Simulation summary

formula, space group, system, functional, remark, result
Fe4Ag3Pt2, Imm2, on the lattice of Fe4Ni3Pt2, DFT-PBEsol, -, mean distance to the nearest neighbour 2.434 Å; mean distance from the Ag site to its 12 nearest neighbours 2.607 Å
monoclinic Se2Br, C2/m, constrained to the Se2Cl lattice, GW (G0W0 from r²SCAN), -, theoretical smallest direct gap 1.599 eV
Ag2Cu3CoSn2, Pm, at 2 GPa, DFT (r2SCAN), -, theoretical band gap 0.0 eV
C4H8N3O4As, P1, at 0.5 GPa, DFT (LDA), doubtful, hole mass (harmonic mean over directions) 4.220 m_e